Computed values

- monoclinic CrI<sub>2</sub>Cl [C2/m]: r²SCAN+U+rVV10 E<sub>f</sub> -0.83 eV/atom
- wurtzite ZnO [P6<sub>3</sub>mc], defect pair of a Cu substitutional on Zn and an In substitutional on Zn (Cu<sub>Zn</sub>–In<sub>Zn</sub>): r²SCAN energy of the lowest-lying structure found with net charge 0 and pair distance 4.56 Å, referenced to the closest pair 0.22 eV
- orthorhombic BaSbO<sub>2</sub>Cl [Cmcm], Sn substitutional on Sb (Sn<sub>Sb</sub>): DD-RSH-CAM E(+/0) - E<sub>VBM</sub> 1.63 eV, E<sub>CBM</sub> - E(+/0) 3.45 eV, E(0/−) - E<sub>VBM</sub> 2.19 eV, E<sub>CBM</sub> - E(0/−) 2.88 eV
- orthorhombic Ho<sub>2</sub>Ni<sub>2</sub>Pb intermetallic [Cmmm], (001) facet, terminated by 2 Ho over Ni<sub>2</sub>Pb: r²SCAN workfunction 3.13 eV
- (11-1) α-SrSiO<sub>3</sub> surface, terminated by a half-occupied layer of O over SiO, a half-occupied layer of O and Sr, from the bulk band edges: HSE06 ionisation energy 7.92 eV
- C14H8N2O6U [P-1], (101) surface, ending in half a plane of O2H2 over 2 H: r²SCAN+rVV10 calculated E<sub>g</sub>,surf 1.22 eV
- orthorhombic Sr<sub>2</sub>PdAuIn<sub>4</sub> intermetallic [Amm2], (100) facet, terminated by a half-occupied layer of In over In and SrPd and, on the other side, terminated by a half-occupied layer of In over SrAu: r²SCAN surface energy averaged over both terminations 0.87 J/m^2, isotropic part of the mean tensile surface stress 0.8 N/m
- orthorhombic vanadium oxide (V<sub>2</sub>O<sub>5</sub>) [Pnma], Si substitutional on vanadium (Si<sub>V</sub>), 4c (0.07, 0.25, 0.11): DD-RSH-CAM E(3+/2+) - E<sub>VBM</sub> 0.01 eV, E<sub>CBM</sub> - E(3+/2+) 4.92 eV, E(0/−) - E<sub>VBM</sub> 3.23 eV, E<sub>CBM</sub> - E(0/−) 1.70 eV
- CuI [P-3m1]: HSE06 calculated bandgap in the monolayer limit 3.38 eV
- SrCl2·2H2O [C2/c], (100) surface, ending in H over Cl: r²SCAN+rVV10 calculated E<sub>g</sub>,surf 5.43 eV
- orthorhombic cadmium zinc oxide (CdZn<sub>3</sub>O<sub>4</sub>) [Pmn2<sub>1</sub>], Cd self-interstitial (Cd<sub>i</sub>): HSE06 (remark: further charges may be stable) E(2+/+) - E<sub>VBM</sub> 1.89 eV, E<sub>CBM</sub> - E(2+/+) 0.09 eV, E(+/0) - E<sub>VBM</sub> 1.96 eV, E<sub>CBM</sub> - E(+/0) 0.02 eV
- 4H-ZnS [P6<sub>3</sub>mc], vacant Zn site (Va<sub>Zn</sub>), 2b position, (x, y, z) = (1/3, 2/3, 0.25), growth chemical potentials giving the defect its lowest E<sub>form</sub>: r²SCAN with HSE06 band edges (remark: further charges may be stable) ΔE<sub>f</sub>(q = -2) with the Fermi energy at the VBM 4.50 eV